{"formula": "cubic diamond (C)", "case": "N–Mg defect pair (N_C–Mg_C), charge +1, spin 1, about C3v symmetry, nucleus: C with 4 C at 1.53 to 1.54 Å, 3.7 Å from the atom with the most spin, mean of 6 alike", "xc": "HSE06", "smallest-magnitude principal value of the ¹³C hyperfine tensor [MHz]": 1.73, "A(¹³C) principal value (second largest in magnitude) [MHz]": 1.86, "A(¹³C) principal value (largest in magnitude) [MHz]": 4.19, "core spin-polarisation contribution to the ¹³C Fermi contact term [MHz]": -0.64}